## PbPdO2 (lead palladium oxide) (space group Imma)
r²SCAN+rVV10 results
formation energy: -1.0 eV/atom

## Y4InTe3 (yttrium indium telluride) (space group Cmmm)
r²SCAN+rVV10 results
formation energy: -1.3 eV/atom

## Ga2PSe (space group P6_3mc)
GLLB-SC results
calculated E_g (GLLB-SC): 1.18 eV

## Cd2TeSe (space group P-4m2)
QSGW with the vertex results
vertex-corrected QSGW band gap: 1.81 eV
E_g^dir (QSGW + vertex): 1.81 eV

## Os4GaGe3 (space group R3)
r²SCAN+rVV10 results
shear modulus μ: 80 GPa
Young's modulus E: 215 GPa

## ordered Hg0.25Cd0.75Se(001) surface (space group P-4m2)
r²SCAN+rVV10 results
ionisation energy: 6.1 eV

## CuPS(01-11) surface (space group P3_1)
r²SCAN+rVV10 results
remark: may be polar
specific surface energy: 0.8 J m-2

## CuAu-ordered GaAs0.5P0.5
strained cells' stresses (r²SCAN) results
longitudinal elastic modulus (AMSET input): 150 GPa

## Mg2ZnO3 (magnesium zinc oxide) (space group I4/mmm)
r²SCAN results
crystallographic density D_x: 4.75 g/cm³
cohesive energy E_c: 4.73 eV/atom

## TaMoNiB2 (tantalum molybdenum nickel boride) (space group Imm2)
r²SCAN results
net magnetic moment μ: 0.0 μB per atom

## intermetallic LiSrBi (space group Pnma), temperature: 600, bands: hse06, carriers: electrons, doping: 19
strained cells' levels (r²SCAN, without spin-orbit coupling) results
deformation potential constant E_1 for electrons: 2.2 eV

## intermetallic V3W(13-41) surface (space group R-3m)
GGA-PBEsol results
specific surface energy: 3.2 J m-2

## Ca2AuO3 (calcium gold oxide) (space group C2/m)
r²SCAN+rVV10 results
formation energy: -2.2 eV/atom

## GeSi7 (space group P-43m)
HSE06 results
phonon thermal conductivity in the direction of highest conductivity at 300 K from HSE06 Boltzmann transport calculations: 70.88 W m⁻¹ K⁻¹
HSE06 isotope effect P = κ_pure/κ_nat − 1 on the lattice thermal conductivity at 300 K: 11.4 %

## CdHf3N4 (space group Pm-3m)
r²SCAN results
average volume per atom: 12 Å³ per atom

## ScMoC2 (scandium molybdenum carbide) (space group R-3m)
r²SCAN results
formation energy: -0.4 eV/atom

## β-Ga2O3
r²SCAN results
optical dielectric constant calculated with r2SCAN: 3.77
expt.: electronic permittivity = 3.72 (square of refractive index)

## MnZnAl2Sb2Te2 (space group R3m), wavelength: 248
HSE06 results
HSE06 refractive index at 248 nm: 2.72
birefringence at 248 nm from the HSE06 band structure: 0.454

## ZnCoS2 (zinc cobalt sulfide) (space group Pmc2_1), (110) surface plane
r²SCAN results
specific surface energy: 0.7 J m-2

## Cs2BaW2O8 (space group R-3m)
HSE06 results
calculated smallest valence-to-conduction band separation at the same k-point: 6.51 eV
bandgap calculated with spin–orbit coupling (SOC): 6.51 eV

## ordered CdSe0.75S0.25 (space group Pmn2_1)
HSE06 results
calculated energy gap: 1.7 eV

## AcCoC2 (actinium cobalt carbide) (space group P4_1), temperature: 600, bands: hse06, carriers: electrons, doping: 19
r²SCAN's bands fitted to HSE06's (with spin-orbit coupling) results
input bandgap (HSE06+SOC): 0.55 eV

## IrSiP(101) surface (space group Pmn2_1)
r²SCAN results
specific surface energy: 1.6 J m-2

## K4AuI3 (potassium gold iodide) (space group Cmmm)
r²SCAN+rVV10 results
formation energy: -1.3 eV/atom

## GaO (space group Aea2), (011) surface
r²SCAN results
remark: may be polar
specific surface energy: 1.3 J m-2

## MgBe2V2O8 (magnesium beryllium vanadium oxide) (space group P-3), (01-11) surface plane
r²SCAN results
ionisation energy: 7.9 eV

## InBi (space group P4/mmm), (110) surface
GGA-PBEsol results
specific surface energy: 0.4 J m-2

## HXeF (space group R3m)
r²SCAN+rVV10 results
formation energy: 0.0 eV/atom

## SrNd2B15H2 (space group P4/mmm)
r²SCAN, from the optical spectrum results
plasma frequency of the Drude term: 3.95 eV

## KPbAs (space group Pnma)
r²SCAN+rVV10 results
average volume per atom: 33 Å³ per atom

## 4Hb-TaS2
r²SCAN, from the optical spectrum results
plasma frequency of the Drude term: 3.53 eV

## Si2Te3 (space group P6_122)
perturbation theory (r²SCAN) results
ε_∞ (AMSET input): 7.6